crystal & space group & system & theory & result \\
\hline
Ca3Ni4 & No. 187 & - & DFT (r2SCAN) & calculated band gap 0.00 eV \\
CsPaSe3 & No. 221 & - & DD-r2SCANH with spin-orbit coupling & calculated band gap 1.36 eV \\
VZnC & No. 139 & - & DFT (r2SCAN) & density 5.94 g/cm³; energy above competing phases 198 meV/atom; cohesive energy 4.79 eV/atom; states at Fermi level 0.23 per eV per atom \\
GeMoO5 & No. 60 & - & r2SCAN+rVV10 & formation energy -1.94 eV per atom \\
BaSrZr2O6 & Imm2 & - & AFQMC on cohesion (with the RPA's size correction) & cohesive energy by AFQMC 6.87 eV per atom; share of the cohesive energy that comes from correlation 32 % \\
LaFe4Si2 & No. 136 & - & DFT (r2SCAN) & calculated band gap 0.00 eV \\
Ta3Mn3C & No. 123 & - & PBEsol+DMFT at 600 K with a fixed double counting, paramagnetic & paramagnet's gap by DMFT 0.0 eV; instantaneous local moment by DMFT 3.5 μB; lasting local moment by DMFT 3.23 μB \\
Ga2NbO5 & Pca21 & - & DFT (r2SCAN) & formation energy -2.33 eV per atom \\
Ti2Pb & No. 194 & (21-30) surface & DFT (r2SCAN) & work function 4.11 eV \\
ScSi3 & No. 63 & - & DFT (r2SCAN) & calculated band gap 0.00 eV \\
LiPd2Al & No. 139 & (101) surface & DFT (r2SCAN) & surface energy 1.37 J/m² \\
ZnHfO3 & No. 7 & - & DFT (r2SCAN) & formation energy -2.91 eV per atom \\
In2V2Te5 & No. 194 & - & r2SCAN+rVV10 & volume 27.2 Å³ per atom \\
CaMnBeP2 & No. 129 & (001) surface & DFT (r2SCAN) & surface energy 0.59 J/m² \\
Ca7La2Y2O9 & No. 139 & - & DFT (r2SCAN) & formation energy -2.85 eV per atom \\
Ca2RhSi & No. 26 & - & DFT (r2SCAN) & volume 23.0 Å³ per atom \\
Ni2InGaO5 & No. 14 & - & r2SCAN+U & calculated band gap 1.79 eV \\
zinc-blende CdS & F-43m & (100) surface & DFT (r2SCAN) & surface energy 0.62 J/m² \\
InZr2TiN5 & P63/mmc & - & DFT (r2SCAN) & density 5.62 g/cm³; energy above competing phases 209 meV/atom; cohesive energy 5.90 eV/atom; states at Fermi level 0.12 per eV per atom \\
Ru8Si7As & No. 221 & - & DFT (r2SCAN) & formation energy -0.54 eV per atom \\
Ca3Ru & No. 166 & - & DFT (r2SCAN) & largest atomic moment 0.09 μB; magnetisation 0.00 T; size of the spin polarisation at Fermi level 0.00 % \\
calcium metaborate (CaB2O4) & No. 4 & (101) surface & DFT (r2SCAN) & surface energy 0.97 J/m² \\
CuHfTaTe5 & P-1 & - & r2SCAN+rVV10 & volume 30.0 Å³ per atom \\
CuIn3Si2 & No. 1 & - & DFT (r2SCAN) & density 5.86 g/cm³; energy above competing phases 58 meV/atom; cohesive energy 3.39 eV/atom; states at Fermi level 0.28 per eV per atom \\